DFT results

Within r²SCAN+rVV10, a slab model of the antipolar orthorhombic Pbca HfO2 (001) surface (free-standing, 6 cation layers) (indices based on a 10.0 × 5.2 × 5.0 Å unit cell, no adsorbates, 2 Gd_Hf + 1 V_O per 52 Å² cell, dopants at the slab center) (remark: not checked against measurements) is found to have a mean effective co-ordination number of gadolinium of 6.9, an average bond length d_avg at the Gd site of 2.297 Å, a mean Gd Bader charge of 2.12 e, a shortest interatomic distance d(Gd–Gd) of 4.01 Å, a minimum distance between Gd and the oxygen vacancy of 2.14 Å and a bond-vector change averaged over bonds far from the dopants of 0.16 Å.